* Li2Ta2Se3S (P3m1): PET-OMAD-S (machine-learned potential) c44 41.11 GPa, ν (Hill average) 0.236, longitudinal sound speed in the polycrystalline material 4.158 km/s, aggregate shear-wave velocity V_S 2.443 km/s, θ_D from the mean sound velocity 313.9 K
* intermetallic VIr7 (P-6m2): SevenNet-l3i5 (machine-learned potential) c44 96.56 GPa, ν (Hill average) 0.338, longitudinal sound speed in the polycrystalline material 4.797 km/s, aggregate shear-wave velocity V_S 2.375 km/s, θ_D from the mean sound velocity 326.6 K
* intermetallic AuAg (I41/amd), started as I41/amd: EAM (force field) c44 53.20 GPa, ν (Hill average) 0.387, longitudinal sound speed in the polycrystalline material 3.493 km/s, aggregate shear-wave velocity V_S 1.499 km/s, θ_D from the mean sound velocity 197.2 K
* Mn3Ge (manganese germanide) (Pm-3n), on the lattice of Mo3Ge: HSE06 c44 46.74 GPa, maximum site-projected spin moment 3.947 μB, ν (Hill average) 0.250, longitudinal sound speed in the polycrystalline material 5.355 km/s, aggregate shear-wave velocity V_S 3.091 km/s, θ_D from the mean sound velocity 416.1 K; vs measured: unstrained Mn3Ge (D0_19, P63/mmc): ordered moment 2.4 μB (for Mn, 77 K, composition Mn3.4Ge)